Relaxed structures from a DFT study of interstitial O near the interface of amorphous Al2O3 on amorphous InGaZn4O7

They can include metastable forms and reference structures, such as a clean host or a free molecule. Learned potentials proposed many of the starting structures, and made any amorphous part.

A periodic cell (Al104Ga22In22O311Zn88, charge -1, net moment 1 μB), relaxed in HSE06:
547
Lattice="11 11 0 -11 11 0 0 0 25.5228" pbc="T T T"
Zn 3.562 4.383 0.028
O -8.83 11.313 0.009
O 2.183 11.312 0
Al -7.384 12.335 0.024
Al 3.625 12.338 0.048
Zn 3.581 15.391 0.04
Zn 0.561 1.347 0.175
O -2.444 7.764 0.154
Zn 0.552 12.321 0.182
O -5.49 14.878 0.169
O 5.536 14.921 0.168
O -2.437 18.761 0.175
Al -0.306 4.579 0.305
Zn 2.247 6.965 0.347
Zn -5.914 8.633 0.328
Al -0.311 15.579 0.338
Zn 2.253 17.958 0.341
Zn -0.485 7.904 0.4
Zn 5.092 8.638 0.363
Zn -0.478 18.911 0.416
O -4.011 9.724 0.546
Ga -4.371 11.494 0.478
Ga 6.653 11.5 0.498
In -3.436 5.831 0.639
O 7.008 9.731 0.571
In -3.424 16.827 0.662
O -7.801 8.832 0.754
O 3.205 8.834 0.773
O 3 5.608 1.419
O -4.992 7.206 1.401
O 6.011 7.205 1.419
Zn -2.387 13.281 1.408
Zn 8.625 13.303 1.413
O 2.999 16.613 1.43
O -7.037 12.852 1.683
O 3.974 12.862 1.701
O -0.561 1.557 1.819
O -0.568 12.55 1.829
O -3.223 3.984 2.058
O -0.119 4.469 2.089
O 0.868 7.601 2.088
In -3.255 8.456 2.087
In 7.747 8.451 2.106
O -4.139 12.349 2.091
O 6.878 12.363 2.104
O -3.227 14.969 2.06
O -0.132 15.479 2.123
O 0.867 18.605 2.095
In -5.28 14.19 2.255
In 5.73 14.202 2.262
Zn 4.462 6.521 2.372
Zn 4.468 17.527 2.371
O -2.34 6.594 2.541
Zn 1.361 5.701 2.557
Zn -8.628 8.898 2.59
Zn 2.364 8.898 2.606
Zn 1.364 16.707 2.565
O -2.355 17.581 2.552
Zn -0.275 10.894 2.798
Zn 10.716 10.897 2.783
O -1.467 9.364 2.936
O -1.462 20.358 2.944
O -9.32 10.678 3.047
O 1.687 10.684 3.047
Ga -7.942 11.958 3.037
Zn 0.339 2.799 3.146
Ga 3.061 11.962 3.051
Zn 0.335 13.792 3.153
O 4.875 4.873 3.303
O 4.876 15.879 3.307
Zn -0.515 7.695 3.524
Zn -0.507 18.695 3.536
In -2.062 4.833 3.63
O -7.204 7.915 3.615
O 3.796 7.912 3.618
O -4.044 9.574 3.621
O 6.96 9.582 3.632
In -2.061 15.817 3.632
O 2.183 2.446 3.786
O -6.601 11.013 3.841
O 4.409 11.017 3.846
Zn -4.695 11.638 3.844
O 2.183 13.451 3.792
Zn 6.314 11.647 3.853
O 1.959 5.462 4.435
Zn -5.709 8.936 4.437
Zn 5.288 8.941 4.435
O -5.453 13.539 4.355
O 5.559 13.546 4.359
O 1.958 16.467 4.442
In 3.441 3.859 4.626
Ga -2.364 10.003 4.58
Ga 8.642 10.004 4.588
In 3.438 14.866 4.631
O -0.786 3.408 4.672
O -0.788 14.395 4.688
Zn -5.243 5.717 4.836
O -0.728 11.153 4.785
O 10.273 11.159 4.777
Zn -5.24 16.71 4.831
O 0.919 8.376 4.857
O 0.921 19.378 4.867
O -1.039 6.306 5.016
O -1.041 17.303 5.015
Zn 2.606 7.314 5.073
Zn 2.609 18.318 5.074
Zn -9.973 10.327 5.162
Zn 1.013 10.32 5.205
O -3.418 5.021 5.278
O -3.333 11.416 5.346
O -3.418 16.008 5.28
O 7.674 11.417 5.36
O -4.657 7.367 5.564
O 6.349 7.362 5.555
In 0.388 4.834 5.731
Zn -6.745 11.465 5.728
Zn 4.261 11.471 5.731
In 0.387 15.833 5.734
O -2.079 8.624 5.767
O -2.076 19.622 5.773
Ga -2.88 6.862 5.906
Zn -1.583 12.534 5.937
Zn 9.418 12.532 5.942
Ga -2.875 17.854 5.899
O -6.361 15.635 6.081
O 4.64 15.638 6.085
O -5.908 9.74 6.193
O 5.085 9.737 6.196
O -8.599 11.218 6.204
O 2.409 11.226 6.208
In -4.556 14.211 6.181
In 6.45 14.222 6.181
In -0.263 7.939 6.588
In -0.259 18.941 6.593
O 1.801 3.584 6.671
O 1.805 14.587 6.671
O 3.242 7.729 6.846
O 3.244 18.728 6.848
Zn -4.368 10.806 6.91
Zn 6.628 10.801 6.911
Zn 1.518 1.659 7.034
O -5.634 12.454 7.021
O 5.375 12.458 7.02
Zn 1.517 12.663 7.037
O -2.818 13.444 7.146
O 8.194 13.465 7.144
Zn -5.679 8.138 7.239
Zn 5.324 8.125 7.227
O 0.558 6.165 7.412
O 0.556 17.163 7.415
O 0.736 9.474 7.476
Zn -8.246 9.584 7.455
Zn 2.77 9.588 7.454
O 0.737 20.457 7.506
O -0.302 1.471 7.598
O -0.301 12.469 7.6
O -2.265 6.916 7.728
O -2.27 17.901 7.722
Zn 4.682 5.112 7.97
Zn 4.688 16.125 7.973
Zn 2.324 6.787 8.236
O -4.747 15.038 8.187
O 6.261 15.055 8.185
Zn 2.322 17.79 8.238
O 6.76 9.641 8.445
Ga 1.972 3.831 8.528
O -5.395 6.764 8.544
O 5.599 6.752 8.535
O -4.233 9.655 8.453
Ga 1.974 14.838 8.527
Zn -1.288 2.868 8.555
Zn -6.765 12.178 8.585
Zn 4.244 12.194 8.584
Zn -1.3 13.857 8.553
Zn 0.041 21.833 8.649
Zn 0.044 10.829 8.653
Zn -3.685 5.639 8.84
Zn -4.008 13.366 8.811
Zn 7.003 13.385 8.806
Zn -3.692 16.624 8.833
O -7.167 10.296 8.92
O 3.839 10.309 8.926
O -8.449 13.113 8.889
O 2.557 13.12 8.888
Zn -0.747 5.731 8.96
Zn -0.754 16.722 8.957
O 3.113 5.123 9.109
In -2.67 8.523 9.146
In 8.324 8.506 9.128
O 3.117 16.126 9.109
O -2.213 15.466 9.347
O 0.395 4.018 9.416
O -2.207 4.478 9.355
O 0.395 15.014 9.415
O -1.486 10.128 9.704
O 9.494 10.124 9.678
O 2.358 7.746 9.852
O -5.315 12.399 9.939
O 5.696 12.418 9.931
O 2.362 18.734 9.863
Zn -5.291 10.245 10.105
Zn 5.694 10.237 10.086
O -2.44 13.043 10.082
O 8.565 13.052 10.082
O -0.533 7.123 10.281
O -9.829 10.964 10.258
O 1.179 10.966 10.26
O -0.545 18.125 10.271
O -3.449 7.098 10.422
Zn -5.461 7.278 10.41
Zn 5.53 7.269 10.4
O -3.461 18.09 10.408
In -8.149 9.607 10.692
In 2.851 9.615 10.697
Ga -2.422 11.375 10.833
Ga 8.549 11.367 10.796
In -8.853 12.684 10.987
In 2.153 12.693 10.978
Ga -2.565 3.69 11.12
Ga 1.107 7.262 11.075
Ga -2.579 14.677 11.118
Ga 1.093 18.262 11.071
Zn 3.473 5.096 11.249
O -6.231 8.845 11.244
O 4.761 8.837 11.237
Zn 3.481 16.105 11.251
Zn 0.412 4.41 11.389
Zn -0.209 9.969 11.416
O -3.806 10.379 11.374
O 7.165 10.388 11.362
Ga -5.604 13.461 11.406
Ga 5.412 13.482 11.397
O -4.399 14.881 11.367
O 6.618 14.9 11.371
Zn 0.401 15.403 11.382
Zn -0.229 20.956 11.383
O -7.304 14.172 11.458
O 3.709 14.181 11.46
Zn -2.002 6.96 11.744
Zn -2.021 17.958 11.733
O -7.507 11.306 11.813
O 3.496 11.321 11.817
O -1.405 15.936 11.846
O -1.392 4.941 11.864
O 4.949 6.14 11.949
O -6.039 6.145 11.955
O 1.215 8.813 12.049
O 1.709 16.764 12.045
O 1.195 19.817 12.038
O 0.709 2.655 12.128
O 1.719 5.768 12.058
O 9.768 11.407 12.148
O 0.739 13.665 12.148
O -1.191 11.441 12.174
O -1.597 19.658 12.642
O -1.57 8.663 12.652
Zn -4.513 5.308 12.799
Zn -4.542 16.281 12.796
O -2.513 2.656 12.908
O -2.528 13.644 12.897
Zn -6.251 7.859 12.994
Zn 4.744 7.855 12.982
Zn -3.241 9.583 13.041
Zn 7.751 9.603 13.029
Ga -0.805 1.944 13.081
O -5.372 12.622 13.14
O 5.644 12.651 13.135
Ga -0.794 12.989 13.13
Al -6.892 11.529 13.422
Al 4.131 11.547 13.417
O -2.977 6.247 13.631
O -3.014 17.234 13.614
Zn 0.041 8.583 13.709
Zn 0.019 19.604 13.694
Zn -1.312 5.28 13.825
Zn -1.339 16.291 13.802
O 3.03 7.537 13.898
O 3.003 18.539 13.855
Al 2.008 17.069 14.021
Al 2.036 6.07 14.072
O -4.645 8.347 14.11
O 6.35 8.355 14.093
Ga -3.878 13.412 14.121
Ga 7.137 13.429 14.13
Zn 1.595 13.719 14.145
Zn 4.342 14.256 14.125
Zn 1.538 2.713 14.181
O -7.848 12.664 14.242
Zn -6.692 14.224 14.151
O 2.775 15.444 14.216
O 0.217 17.694 14.206
O 2.737 4.427 14.256
O 0.257 6.685 14.263
O 4.239 10.004 14.338
O 3.206 12.674 14.286
O 0.186 1.235 14.381
O -0.387 3.77 14.438
O -6.775 9.992 14.361
O 0.226 12.272 14.419
O -0.422 14.763 14.389
O -4.827 15.049 14.353
O 6.213 15.079 14.358
O -3.765 10.649 14.615
O 7.214 10.67 14.608
O 1.264 9.651 14.831
O 1.239 20.648 14.846
Al -8.154 8.912 14.937
Al 2.874 8.936 14.949
Al -3.427 7.332 14.988
Al -3.451 18.321 14.969
Al -5.201 9.799 15.28
Al 5.799 9.785 15.257
Al -10.652 11.02 15.556
Al 0.396 11.022 15.555
O -3.145 12.907 15.754
O 7.812 12.899 15.785
O -1.99 18.824 15.845
O -1.97 7.864 15.859
O -1.253 10.44 15.943
O 9.701 10.406 15.945
O 1.793 16.964 15.936
O 4.342 5.659 16.036
O 1.854 6.01 16.025
Al -2.845 11.198 15.981
Al 8.126 11.187 15.995
O 4.359 16.72 16.041
Al 0.197 17.717 16.028
Al 0.231 6.722 16.084
Al -0.19 14.809 16.108
Al -5.089 15.781 16.068
Al 5.914 15.805 16.076
Al -0.183 3.794 16.159
Al 2.984 4.405 16.191
O -4.19 6.403 16.24
O -6.423 14.211 16.202
O 4.614 14.268 16.179
Al 2.978 15.48 16.158
O -4.26 17.414 16.206
O 1.535 3.244 16.318
O 1.535 14.271 16.259
O -5.601 11.205 16.544
O -0.855 5.447 16.623
O -7.887 8.333 16.556
O 3.197 8.437 16.592
O 5.345 11.186 16.561
O -0.87 16.438 16.585
O -4.68 8.916 16.722
O 6.364 8.922 16.701
O -3.526 15.206 16.903
O -3.589 4.18 16.991
Al -1.248 8.992 16.967
O -10.202 11.651 17.037
Al -1.283 19.956 16.967
O 0.353 8.215 17.063
O 0.936 11.555 17.058
Al 4.86 12.803 17.128
O 0.306 19.169 17.051
Al -6.123 12.771 17.204
O -1.103 13.913 17.243
O -1.161 2.942 17.269
Al 3.505 6.471 17.422
Al 3.549 17.551 17.442
Al 1.641 13.017 17.53
Al -2.988 13.583 17.5
Al 7.974 13.557 17.535
Al 1.675 1.966 17.604
Al -2.399 5.343 17.572
Al -2.395 16.379 17.553
O -3.21 11.021 17.713
O 7.742 11.013 17.736
Al -4.517 7.496 17.817
Al 6.413 7.458 17.777
Al 1.944 8.67 17.832
Al 1.895 19.622 17.824
O 3.304 12.546 17.946
O 3.098 15.768 17.944
O 3.076 4.723 17.974
Al -4.886 10.277 18.004
Al 6.087 10.252 17.98
O -7.687 12.396 17.972
O 6.181 13.361 18.225
O -4.761 13.474 18.171
O 5.023 6.564 18.445
O -5.958 6.676 18.484
O -3.213 17.601 18.536
O -3.181 6.585 18.562
O 2.426 7.211 18.628
O 2.373 18.173 18.64
O -1.474 9.453 18.669
O -9.087 10.089 18.731
O -1.517 20.432 18.671
O 2.231 10.05 18.846
O -6.843 9.347 18.874
O 1.119 13.957 18.923
O 1.117 2.939 18.969
Al -0.788 3.069 19.118
O -1.817 4.574 19.14
O 5.984 8.825 19.076
O -2.169 12.918 19.067
O 8.8 12.901 19.083
Al -0.768 14.091 19.104
O -1.817 15.586 19.105
O -4.685 8.887 19.165
Al -7.544 11.023 19.164
Al 8.95 11.145 19.241
Al -2.036 11.158 19.225
O 5.097 11.143 19.324
O -5.693 11.39 19.273
Al 3.339 11.357 19.255
Al 2.528 4.184 19.535
Al 2.524 15.214 19.49
Al -5.211 14.098 19.733
Al 5.737 14.125 19.733
O -4.562 4.727 20.061
O 1.135 5.313 20.07
Al 5.191 5.936 20.084
Al -5.82 5.973 20.101
Al -0.982 8.523 20.067
O -6.999 14.142 20.127
O 3.941 14.106 20.107
O -4.529 15.716 20.068
O 1.134 16.285 20.084
Al -1.021 19.504 20.072
Al -2.814 5.645 20.155
O 0.744 8.421 20.153
Al -2.831 16.624 20.15
O 0.693 19.379 20.216
Al 2.029 6.968 20.333
O -0.296 11.263 20.277
O 10.651 11.265 20.276
Al -6.071 8.706 20.425
Al -9.857 10.137 20.395
Al 1.198 10.152 20.428
Al 2 17.971 20.364
O -1.658 7.016 20.47
O -1.72 18.01 20.468
O 3.569 5.597 20.647
Al 5.052 8.65 20.571
O 7.761 10.829 20.562
O -3.17 10.856 20.579
O 3.57 16.559 20.646
O -8.449 11.24 20.736
Al -4.832 11.378 20.844
O 2.464 11.428 20.797
Al 6.109 11.361 20.856
O -0.444 14.033 20.947
O -0.479 3.032 20.959
O -7.758 8.281 21.045
O 3.323 8.346 20.981
O -5.212 7.229 21.175
O 5.855 7.163 21.198
O -5.013 13.114 21.196
O 5.903 13.082 21.151
Al 0.548 4.381 21.412
Al 0.591 15.361 21.446
O -5.737 10.034 21.578
Al -0.252 1.427 21.676
O -1.449 9.196 21.657
O 5.31 9.998 21.658
Al -0.242 12.435 21.676
O -1.506 20.187 21.653
Al -6.669 13.622 21.839
Al 4.246 13.637 21.849
O 2.164 3.8 22.022
O -2.641 5.573 22.018
O -2.616 16.538 22.032
O 1.835 6.657 22.14
O 2.202 14.742 22.069
Al -1.968 7.317 22.187
Al -2.563 10.496 22.23
Al 8.408 10.506 22.23
O 1.816 17.567 22.167
Al -1.984 18.291 22.196
O -10.089 10.107 22.36
O 0.973 10.068 22.367
Al 3.277 5.337 22.504
Al -8.623 11.287 22.508
O 9.243 12.139 22.546
Al 3.277 16.323 22.521
Al 2.361 11.32 22.585
O -1.742 12.143 22.551
Al 2.979 8.073 22.744
O -7.035 12.154 22.749
Al -8.025 8.037 22.771
O 3.967 12.152 22.779
O -6.293 15.08 22.834
O 4.713 15.077 22.828
O 1.115 1.617 22.877
O -0.233 4.847 22.948
Al -5.041 7.249 23.035
O 7.629 7.913 23.029
O -3.37 7.957 22.984
O -4.149 11.307 22.983
O 6.841 11.338 22.999
O 1.076 12.608 22.951
O -0.214 15.792 22.984
Al 5.97 7.214 23.088
O -6.794 6.801 23.197
O 4.209 6.827 23.168
Al -2.055 4.608 23.331
O -0.566 7.5 23.285
Al -5.939 10.567 23.323
Al -2.043 15.575 23.349
O -0.571 18.489 23.272
Al -0.371 9.313 23.366
Al 5.076 10.575 23.381
O -3.447 14.382 23.418
O 7.556 14.396 23.396
Al -0.392 20.311 23.358
O -7.754 9.846 23.478
O 3.269 9.851 23.491
Al -3.106 12.659 23.539
Al 7.899 12.677 23.548
Al 0.817 6.358 23.642
Al 1.66 3.251 23.734
Al 0.802 17.341 23.661
Al 1.653 14.258 23.791
O -2.021 9.949 23.897
O 8.956 9.947 23.894
O -5.259 8.881 24.046
Al -4.961 15.216 24.01
Al 6.045 15.242 23.992
O 2.276 5.087 24.082
O 5.757 8.874 24.085
O 2.277 16.075 24.117
O -4.452 5.902 24.184
O 1.94 7.874 24.217
O -4.474 16.877 24.228
O 1.917 18.867 24.215
Al -3.303 8.896 24.528
Al 7.699 8.887 24.551
O -7.997 13.726 24.76
O 3.022 13.727 24.781
O 0.38 3.156 25.046
Al -8.889 9.579 24.986
Al 2.127 9.57 25.002
O -1.925 4.75 25.115
O 0.306 9.546 25.081
O -5.958 11.411 25.05
O 5.054 11.411 25.086
O 0.395 14.153 25.112
O -1.924 15.739 25.131
O 0.29 20.541 25.075
O -2.993 12.466 25.263
O 8.014 12.487 25.271
O 0.35 6.152 25.412
O 0.339 17.149 25.43
